At the rev-vdW-DF2 level, Ni(CO)4* on Si-terminated NiSi2(111) shows an internal Ni-C bond length of the adsorbate of 1.81 Å and an internal C-O bond length of the adsorbate of 1.15 Å.
At the rev-vdW-DF2 level, Ni(CO)4 adsorbed on (110)-oriented, Al/Ni-terminated NiAl after prior adsorption of 4.3 C2H5 per nm² (surface cell area 0.94 nm²) shows an internal Ni-C bond length of the adsorbate of 1.81 Å and an internal C-O bond length of the adsorbate of 1.15 Å.